Computed values

LAK on r²SCAN geometries predicts that an In atom (bonded to 5 O; to 4 O without the defect; 3.75 Å from the defect) at an O vacancy holding one H (charge -1; as H on metal; the missing O was bonded to 1 In, 1 Ga and 1 Zn; nearest metals Zn at 1.6 Å, Ga at 2.1 Å, In at 2.7 Å, In at 3.6 Å and In at 3.7 Å) in amorphous InGaZnO4 of low density (5.24 g/cm³) (remark: such values missed their lab check, which had only other elements; a learned potential made the glass; metals trap two of the electrons, and in HSE06 such forms are almost never as stable as charge +1; includes a lasting rearrangement of the glass) has a C_Q (e²qQ/h) of ¹¹⁵In of -157 MHz.